Calculated properties

With transition-state theory on r²SCAN+rVV10 (no better than guessing on published processes), we obtain for the initial uptake of MoCl5 after the inhibitor (dimethylamino)trimethylsilane (100 Pa; a full layer wherever it stays) on clean Mo(110) surface versus an a-TiO2 surface with 4.1 OH groups per nm² (gas-phase precursor at a pressure of 10 Pa) (remark: this method missed its lab check on sticking probabilities; first steps on ideal surfaces, not a film's selectivity; one patch of a glass that a learned potential made; the limits are for a further step that takes 1 s or no time; this approach missed its lab check on selectivity; uptake on Mo(110) may be too high; uptake on TiO2 may be too high) a lower limit of log10 of the uptake rate on Mo(110) over that on TiO2 (250 °C) of 6.9, a lower limit of log10 of the uptake rate on Mo(110) over that on TiO2 (400 °C) of 6.6, a lower limit of log10 of the uptake rate on Mo(110) over that on TiO2 (550 °C) of 6.3, a upper limit of log10 of the uptake rate on Mo(110) over that on TiO2 (250 °C) of 9.1, a upper limit of log10 of the uptake rate on Mo(110) over that on TiO2 (400 °C) of 8.2 and a upper limit of log10 of the uptake rate on Mo(110) over that on TiO2 (550 °C) of 7.6.